Calculated properties

V/CdTe(110) was studied in r2SCAN with HSE06 band edges (remark: this method failed a lab check: a barrier's change between two contacts on one III–V crystal; this method failed a lab check: a barrier's change between two nitrides or other such compounds on Si or Ge), where its Schottky barrier to the conduction band equals -0.152 eV and its Schottky barrier to the valence band equals 1.39 eV. Experimentally, V on CdTe has a Schottky barrier for holes of 1.07 eV.

Within r2SCAN with HSE06 band edges, V/AlGaSb2(001) (remark: this method failed a lab check: a barrier's change between two contacts on one III–V crystal; this method failed a lab check: a barrier's change between two nitrides or other such compounds on Si or Ge) is found to have a Schottky barrier to the conduction band of 0.514 eV and a Schottky barrier to the valence band of 0.334 eV.

In(001) (I4/mmm)/K2S3(010) (Cmc21) was studied in r2SCAN+rVV10 with HSE06 band edges (remark: this method failed a lab check: a barrier's change between two metals on one substrate), where its Schottky barrier to the conduction band equals 0.789 eV and its Schottky barrier to the valence band equals 1.58 eV.

Within r2SCAN+rVV10 with HSE06 band edges, Au(111) on Sr-ended SrHfO3(101) (orthorhombic perovskite structure) is found to have a Schottky barrier to the conduction band of 3.53 eV.

Al(111) (Fm-3m)/La3TaO7(100) (Cmcm), coincidence cell 3 was studied in r2SCAN+rVV10 with HSE06 band edges (remark: this method failed a lab check: a barrier's change between two metals on one substrate), where its Schottky barrier to the conduction band equals 3.09 eV and its Schottky barrier to the valence band equals 1.83 eV.

FePt(100) (P4/mmm)/LaAlO3(10-14) (R-3c) was studied in r2SCAN+rVV10 with HSE06 band edges (remark: this method failed a lab check: a barrier's change between two metals on one substrate), where its Schottky barrier to the conduction band equals 1.58 eV and its Schottky barrier to the valence band equals 3.67 eV.

Within r2SCAN+rVV10 with HSE06 band edges, CuAu(101) on Ta2O5(111) (B-type pentoxide structure) is found to have a Schottky barrier to the conduction band of 1.33 eV.

Within r2SCAN+rVV10 with HSE06 band edges, I4/mcm W5Si3(110) on P3221 SiO2(01-11) (remark: this method failed a lab check: a barrier's change between two metals on one substrate) is found to have a Schottky barrier to the conduction band of 4.25 eV and a Schottky barrier to the valence band of 3.61 eV.

Within r2SCAN+rVV10 with HSE06 band edges, 1L phosphorene supported on Re(10-10) (remark: the sheet didn't stay whole; this method failed a lab check: a barrier's change between two contacts, against spectra) is found to have a Schottky barrier to the conduction band of 0.700 eV and a Schottky barrier to the valence band of 0.817 eV.

Within r2SCAN with HSE06 band edges, ZrB2/AlGaSb2(110) (remark: this method failed a lab check: a barrier's change between two contacts on one III–V crystal; this method failed a lab check: a barrier's change between two nitrides or other such compounds on Si or Ge) is found to have a Schottky barrier to the conduction band of 0.484 eV and a Schottky barrier to the valence band of 0.364 eV.

P213 CoSi(100) on Pnma BaCl2(100) was studied in r2SCAN+rVV10 with HSE06 band edges (remark: this method failed a lab check: a barrier's change between two metals on one substrate), where its Schottky barrier to the conduction band equals 2.33 eV and its Schottky barrier to the valence band equals 3.92 eV.

Within r2SCAN+rVV10 with HSE06 band edges, Sn(101) (I41/amd)/P(010) (Cmce) (remark: this method failed a lab check: a barrier's change between two metals on one substrate) is found to have a Schottky barrier to the conduction band of 0.214 eV and a Schottky barrier to the valence band of 0.179 eV.